formula, symmetry, case, method, remark, highest zone-center phonon [cm-1]
K2ZnGeCl6, "R3, No. 146", -, PBEsol, without LO-TO splitting, 344
YCd2AsO6, "R3, No. 146", -, PBEsol, without LO-TO splitting, 716
LiSrZnF6, "P312, No. 149", "+1.5% equibiaxial strain in (0001), other strain components zero", WC, without LO-TO splitting, 436
YLuO2H2, P-4m2, on the lattice of LaYO2H2, PBEsol, without LO-TO splitting, 1009
anti-K2NiF4-type Ca4Sb2O, -, -, PBEsol, without LO-TO splitting, 346
ordered Na0.5Li0.5InTe2, "I-4, No. 82", shear strain of +4.5% between the [001] and [100] directions, PBEsol, without LO-TO splitting, 275
RbNbO3 (rubidium niobate), "P4mm, No. 99", at the lattice parameters of KNbO3, r2SCAN, without LO-TO splitting, 609
In5N3As2, "R3m, No. 160", -, PET-OMat-S (machine-learned potential), without LO-TO splitting, 508
ordered In0.25Ga0.75P, "Pm, No. 6", at p = 3 GPa, PET-OMat-S (machine-learned potential), without LO-TO splitting, 385
Sc2ZrPt3, "Immm, No. 71", -, SevenNet-l3i5 (machine-learned potential), without LO-TO splitting, 220
CoB (cobalt monoboride), "Pnma, No. 62", shear strain of +1.5% between the [001] and [010] directions, r2SCAN, without LO-TO splitting, 738
NaAlTe2, P-3m1, -, PET-OMat-S (machine-learned potential), without LO-TO splitting, 313